First-principles data

With r²SCAN+rVV10, we obtain for Mg3ZnO4 in Cm a calculated bandgap of 3.17 eV.